Hf3Si2 (P4/mbm), Cd substituting for Hf (4-fold site), 8.33% Cd
functional: HSE06
electronic DOS in a window of about ±0.4 eV centered on the Fermi energy: 0.386 states/eV per atom

Ti5HfN5 (No. 2)
functional: HSE06
electronic DOS in a window of about ±0.4 eV centered on the Fermi energy: 0.343 states/eV per atom

Co7Zr4Ge6 (No. 229)
functional: LDA
electronic DOS in a window of about ±0.4 eV centered on the Fermi energy: 0.571 states/eV per atom

D019 MoCo3 (P63/mmc)
functional: vdW-DF-C09
electronic DOS in a window of about ±0.4 eV centered on the Fermi energy: 1.012 states/eV per atom
spin polarisation in the vicinity of the Fermi level: -1.01 %
largest on-site spin moment: 0.155 Bohr magnetons

SnIn8Ca2 (No. 65), point defect Sr_Ca, 1 of 6 replaced
functional: optPBE-vdW
electronic DOS in a window of about ±0.4 eV centered on the Fermi energy: 0.512 states/eV per atom

AlB2-type HfB2
functional: r2SCAN
electronic DOS in a window of about ±0.4 eV centered on the Fermi energy: 0.090 states/eV per atom

Sn2Pd3Ca2 (No. 160)
functional: HSE06
electronic DOS in a window of about ±0.4 eV centered on the Fermi energy: 0.435 states/eV per atom

B2 RuTa (No. 221)
functional: PBEsol
electronic DOS in a window of about ±0.4 eV centered on the Fermi energy: 1.328 states/eV per atom

Sc3Se (No. 62), point defect La_Sc (14-fold site), 1 of 24 replaced
functional: AM05
electronic DOS in a window of about ±0.4 eV centered on the Fermi energy: 1.123 states/eV per atom

HfCoAl2 (P4/mmm), Ti substituting for Hf, 1 in 8
functional: PBEsol+SOC
electronic DOS in a window of about ±0.4 eV centered on the Fermi energy: 0.689 states/eV per atom
largest on-site spin moment: 0.390 Bohr magnetons
maximum on-site orbital magnetic moment (absolute value): 0.018 Bohr magnetons

TiZrHfTe6 (No. 156), point defect Ta_Hf, 1 of 4 replaced
functional: r2SCAN+SOC
electronic DOS in a window of about ±0.4 eV centered on the Fermi energy: 0.393 states/eV per atom

Ca5Bi3 (P63/mcm), neutral Ca vacancy (3-fold site), 32-atom cell
functional: HSE06
electronic DOS in a window of about ±0.4 eV centered on the Fermi energy: 0.162 states/eV per atom

PdNb2 (No. 129), point defect Ta_Nb (next to 13 Nb and 1 Pd), 1 of 16 replaced
functional: r2SCAN+SOC
electronic DOS in a window of about ±0.4 eV centered on the Fermi energy: 0.790 states/eV per atom

Sr3BiS4 (I4/mmm), neutral H interstitial, 32-atom cell
functional: vdW-DF3-opt1
electronic DOS in a window of about ±0.4 eV centered on the Fermi energy: 0.136 states/eV per atom

6R-TaSe2
functional: optB86b-vdW
electronic DOS in a window of about ±0.4 eV centered on the Fermi energy: 0.558 states/eV per atom

In5AgY3 (No. 157), point defect Vac_In⁰ (9-fold site), periodic cell with 27 atoms
functional: r2SCAN+SOC
electronic DOS in a window of about ±0.4 eV centered on the Fermi energy: 0.435 states/eV per atom

Ag2Au9Pd (No. 123), point defect Pt_Au (site 3 of 4), 1 of 36 replaced
functional: PBEsol
electronic DOS in a window of about ±0.4 eV centered on the Fermi energy: 0.301 states/eV per atom

Al3Ti (No. 139), point defect Cd_Ti (site 2 of 2), dopant: Cd, 25%
functional: HSE12s
electronic DOS in a window of about ±0.4 eV centered on the Fermi energy: 0.375 states/eV per atom

Ti3Nb3Ir2 (Pmm2), neutral Ir vacancy (site 1 of 2), 32-atom cell
functional: r2SCAN+D3(BJ)
electronic DOS in a window of about ±0.4 eV centered on the Fermi energy: 0.872 states/eV per atom

LaPt2Ag3 (P6/mmm)
functional: PBEsol
electronic DOS in a window of about ±0.4 eV centered on the Fermi energy: 0.337 states/eV per atom

NbV2W9 (Immm)
functional: r2SCAN
remark: doubtful: the average over energy may be far from the value at the Fermi level itself, and can even change the other way
electronic DOS in a window of about ±0.4 eV centered on the Fermi energy: 0.426 states/eV per atom

InIr3B (No. 166), point defect Tl_In, 1 of 7 replaced
functional: GAM
electronic DOS in a window of about ±0.4 eV centered on the Fermi energy: 0.432 states/eV per atom

W3Ta2S9Se (No. 160), point defect Vac_S⁰ (site 7 of 9), periodic cell with 45 atoms
functional: optB88-vdW
electronic DOS in a window of about ±0.4 eV centered on the Fermi energy: 0.258 states/eV per atom

AlZn2Ba2 (No. 12), point defect Au_Zn (9-fold site), 1 of 12 replaced
functional: HSE06
remark: doubtful: it relaxed to a cell whose proportions differ from the given one's by over 8%
electronic DOS in a window of about ±0.4 eV centered on the Fermi energy: 0.672 states/eV per atom

Sn2HfSc3C2 (No. 156), point defect Sc_Hf⁰, periodic cell with 32 atoms
functional: optB88-vdW
electronic DOS in a window of about ±0.4 eV centered on the Fermi energy: 0.349 states/eV per atom

Sn4TaSe10 (No. 164), point defect Sb_Sn (site 2 of 2), 1 of 12 replaced
functional: rev-vdW-DF2
electronic DOS in a window of about ±0.4 eV centered on the Fermi energy: 0.233 states/eV per atom

Ga2NiCo2IrFe2 (No. 115)
functional: BEEF-vdW
electronic DOS in a window of about ±0.4 eV centered on the Fermi energy: 0.633 states/eV per atom
spin polarisation in the vicinity of the Fermi level: -45.24 %
largest on-site spin moment: 2.778 Bohr magnetons

Re2Mo2S5Te3 (No. 6)
functional: r2SCAN+rVV10+SOC
electronic DOS in a window of about ±0.4 eV centered on the Fermi energy: 0.399 states/eV per atom

MnAu4Al2 (I4/mmm), neutral Mn interstitial, 28-atom cell
functional: HSE12s
electronic DOS in a window of about ±0.4 eV centered on the Fermi energy: 0.259 states/eV per atom
spin polarisation in the vicinity of the Fermi level: -2.77 %
cell spin magnetic moment: 4.807 Bohr magnetons
largest on-site spin moment: 4.603 Bohr magnetons

Ni12Pd2PtFe (No. 25), point defect Pt_Ni⁰ (site 4 of 8), periodic cell with 32 atoms
functional: r2SCAN
electronic DOS in a window of about ±0.4 eV centered on the Fermi energy: 1.112 states/eV per atom
spin polarisation in the vicinity of the Fermi level: -73.30 %
largest on-site spin moment: 3.234 Bohr magnetons

In3Se4 (No. 215), point defect Al_In, dopant: Al, 8.33%
functional: PBEsol
remark: doubtful
electronic DOS in a window of about ±0.4 eV centered on the Fermi energy: 0.371 states/eV per atom

La4Mg3 (No. 65)
functional: rMS-RPBEl
electronic DOS in a window of about ±0.4 eV centered on the Fermi energy: 1.434 states/eV per atom